Calculated properties

* gas-phase reaction As(OMe)3 → As(OMe)2 + OMe: r2SCAN-D4//PBE0-D3(BJ) (remark: not checked against measurements) bond dissociation enthalpy at 298 K 302.9 kJ/mol
* the gas-phase reaction Sc(Me-amd)Cp2 → Sc(CH3)Cp2 + CH3NCNCH3, Me-amd: N,N'-dimethylacetamidinate: transition-state theory on CCSD(T)//PBE0-D3(BJ) with Lindemann falloff (remark: the same calculation in ωB97M-V missed its lab check on main-group rates; the saddle lies below the separated products; a bond opens before this saddle, over an unknown barrier) log10 of an upper bound on the rate constant in s⁻¹ (300 °C, in 100 Pa of N2) -9.6
* dissociative ionization of gaseous Mo(CF3)F5 into Mo(CF3)F4 + F⁺ + 2 e⁻ by electron impact: B2GP-PLYP-D3(BJ)//ωB97X-D3(BJ) (remark: not checked against measurements) thermochemical threshold energy at 0 K 20.85 eV
* gaseous ZrOF, name: fluorooxozirconium: ωB97X-D3(BJ) harmonic wavenumber (mode 1 of 3 in ascending order) 224 cm-1, harmonic wavenumber (mode 2 of 3 in ascending order) 644 cm-1, harmonic wavenumber (mode 3 of 3 in ascending order) 1003 cm-1
* gas-phase dissociative electron attachment e⁻ + TiMeF2 → TiF2 + CH3⁻: ωB97M-V//ωB97X-D3(BJ) (remark: not checked against measurements) thermochemical threshold energy at 0 K 2.72 eV
* HCOOH* dissociation to CHOH* + O* on Cl/Mo(110) with 8.9 Cl atoms/nm², 1.12 nm² surface supercell: RPBE//rev-vdW-DF2 (remark: the layer rearranges into a higher form than its reference, and a lower one may exist; any barrier to entering the layer is left out) energy of the transition state relative to the gas-phase reactant 1.70 eV
* pristine W(110) compared with an amorphous Si3N4 surface carrying 4.3 NH2 and 4.3 NH groups per nm², initial uptake of HfI4 after the inhibitor bis(dimethylamino)dimethylsilane (100 Pa; a layer with a one-molecule gap in each cell wherever it stays), partial pressure of the precursor: 10 Pa: transition-state theory on rev-vdW-DF2//r2SCAN+rVV10 (no better than guessing on published processes) (remark: this method missed its lab check on sticking probabilities; first steps on ideal surfaces, not a film's selectivity; one patch of a glass that a learned potential made; the slab has a lower form; this approach missed its lab check on selectivity; uptake on Si3N4 may be too high; uptake on W(110) may be too high) log10 of the uptake rate on W(110) over that on Si3N4 (150 °C) 0.0, log10 of the uptake rate on W(110) over that on Si3N4 (250 °C) 0.0, log10 of the uptake rate on W(110) over that on Si3N4 (350 °C) 0.0
* polar orthorhombic (Pca21) Hf0.5Zr0.5O2 with Ba on 9.38% of the cation sites and compensating vacancies on 4.69% of the O sites, stress-free, one quasi-random Zr15Hf14Ba3O61 cell: r2SCAN+rVV10 (remark: not checked against measurements; a more distorted form of the stress-free polar phase is lower) Hill bulk modulus 181 GPa, Hill shear modulus 79 GPa
* Si–Cl bond cleavage by F⁻ in Si(SiH3)3–Cl (a cluster model of halogen-etched silicon) in aqueous solution, plus 2 explicit H2O, etchant conc. 1 M, proceeding associatively: r2SCAN-D4/SMD//B3LYP-D4 (remark: this method missed its lab check) Gibbs energy of the reactant complex relative to the separated reactants (25 °C) 27.7 kJ/mol, Gibbs energy of the intermediate relative to the separated reactants (adduct, 25 °C) -31.7 kJ/mol, Gibbs energy of the product complex relative to the separated reactants (25 °C) -43.5 kJ/mol
* ditantalum nitride [P-31m], one F atom captured by the Ta monovacancy, F coordination: 3 Ta + 3 N, incl. E_f(V_Ta) vs. elemental Ta, F source: HF, H2 released: r2SCAN+rVV10 on rescaled r2SCAN geometries (remark: not checked against measurements) solution energy (without zero-point energy) 2.39 eV, solution energy (with zero-point energy from r2SCAN) 2.34 eV
* thermal ALD of Ir on Ir(111) from Ir(EtCp)(chd), then H2O2, doses: 10 Pa for 2 s then 100 Pa for 10 s, with 5 s purges, chd: 1,3-cyclohexadiene: a mean-field microkinetic model on optB88-vdW//rev-vdW-DF2 (worse than guessing on published processes) (remark: this model missed its lab check; the model has no sink for the precursor's carbon, so any that stays limits growth; no growth of Ir; that may be false, as this functional puts deposition too far uphill; the outcome rests on a by-product's vapour pressure, which is very unsure) net Ir growth per cycle (400 °C) -0.054 atoms/nm²
* C [Fd-3m], Pt on C's site, charge -1, 3 unpaired electrons, no free-carrier scattering, 1e20 defects/cm³: HSE06 (partly with r2SCAN force constants) + T-matrix and Boltzmann transport (remark: the same calculation in r2SCAN missed its lab check on dopants that give free carriers; leaves out scattering by the defect's spin or reorientation; from a small supercell, whose images affect the defect strongly) lattice thermal conductivity at 300 K (with only the defect's mass change) 520 W/(m K), lattice thermal conductivity at 300 K (with only the defect's force-constant change) 1000 W/(m K)
* adsorbed Nb(CH3)2Cl2 on Si-terminated NbSi2(10-12): rev-vdW-DF2 (remark: the surface itself rearranges; some starts fell apart, so it may be short-lived) shortest bond from adsorbate Nb to surface Si 2.51 Å, shortest bond from adsorbate Nb to surface Nb 3.18 Å, shortest bond from adsorbate C to surface Si 1.93 Å, shortest bond from adsorbate Cl to surface Nb 2.48 Å, longest Nb-C bond length within the adsorbate 2.70 Å, longest Nb-Cl bond length within the adsorbate 2.57 Å
* a-InGaZnO4 at a low density of 5.53 g/cm³, 13 O atoms (those within 4 Å of the defect) at an O vacancy holding one H (charge -1; as H on metal; the missing O was bonded to 1 In, 1 Ga and 2 Zn; nearest metals Zn at 1.9 Å, Ga at 1.9 Å, In at 2.3 Å, Zn at 2.4 Å and Ga at 3.5 Å): r²SCAN (remark: not checked against measurements; a learned potential made the glass; it may ionize in a larger cell; metals trap two of the electrons, and in HSE06 such forms are almost never as stable as charge +1; without the cell's charged background, about 0.2 eV higher per unit of positive charge) mean initial-state O 1s binding-energy shift (relative to the same atoms without the defect) -0.21 eV
* Si–O bond-breaking reaction of the SiO2 model cluster Si(OH)3-OSiH3 with AcOH in water, extra explicit waters: 3, etchant: 1 M, mechanism: associative, path: alternative to the lowest found: PBE0-D3(BJ)/SMD//B3LYP-D4 (remark: this method missed its lab check) Gibbs energy barrier at 25 °C (largest rise from the reactants or any minimum reached first) 83.6 kJ/mol
* reaction CoCp(CO)2* → CoCp(CO)* + CO* on Co(0001): RPBE//rev-vdW-DF2 (remark: this method puts whole depositions too far uphill) reaction energy (each species adsorbed separately) -0.56 eV